Computed values

compound; symmetry; case; method; remark; result
monoclinic HfO2; P21/c; Nb on Hf's site next to Si on Hf's site, charge +1; r²SCAN; such values missed their lab check, which had only other elements; "initial-state Hf 4f core-level binding energy shift relative to the pristine crystal for an atom 2.9 Å from the defect center 0.43 eV; initial-state Hf 4f core-level binding energy shift relative to the pristine crystal for an atom 4.5 Å from the defect center 0.49 eV; initial-state Hf 4f core-level binding energy shift relative to the pristine crystal for an atom 4.6 Å from the defect center 0.09 eV"
hafnon (HfSiO₄); -; complex of phosphorus on the silicon site and phosphorus on the silicon site (P_Si–P_Si), charge state 0; r²SCAN; such values missed their lab check, which had only other elements; "initial-state Hf 4f core-level binding energy shift relative to the pristine crystal for an atom 2.8 Å from the defect center -0.42 eV; initial-state Hf 4f core-level binding energy shift relative to the pristine crystal for an atom 3.6 Å from the defect center 0.06 eV; initial-state Hf 4f core-level binding energy shift relative to the pristine crystal for an atom 3.9 Å from the defect center -0.75 eV"
ordered Hf₀.₅Zr₀.₅O₂; Pc; complex of nitrogen on the oxygen site and scandium on the hafnium site (N_O–Sc_Hf), ferroelectric orthorhombic phase with alternating (001) planes of Hf and Zr, q = +2, at the O site neighboring 2 Hf at 2.04–2.13 Å and 1 Zr at 2.17 Å; r²SCAN; such values missed their lab check, which had only other elements; "initial-state Hf 4f core-level binding energy shift relative to the pristine crystal for an atom 2.9 Å from the defect center 0.21 eV; initial-state Zr 3d core-level binding energy shift relative to the pristine crystal for an atom 3.0 Å from the defect center 0.35 eV; initial-state Zr 3d core-level binding energy shift relative to the pristine crystal for an atom 3.2 Å from the defect center 0.42 eV; initial-state Zr 3d core-level binding energy shift relative to the pristine crystal for an atom 3.7 Å from the defect center 0.49 eV"